Calculated properties

PBEsol gives tetragonal Sc6CoNi3Zn2 intermetallic [I4mm] (+0.8% (001) biaxial strain) a mean atomic volume of 16 Å³/atom. sX-LDA predicts that tetragonal ZrAgGa2 intermetallic [P4/mmm] (+1.5% (001) biaxial strain) has a D(E) averaged from about 0.2 eV below to about 0.2 eV above E_F of 0.295 states/eV per atom and a ⟨v_F⟩ of 7.450 10⁵ m/s. PBEsol predicts that tetragonal ordered Sn0.125Ge0.75Si0.125 [I-4] (+3% (001) biaxial strain) has a lowest optical phonon frequency at Γ (imaginary shown as negative) of 68.91 1/cm. HSE06 gives tetragonal ZrAuSn2 intermetallic [P4/mmm] (in the unit cell of ZrAuGe2) a calculated band-gap energy of 0.0 eV.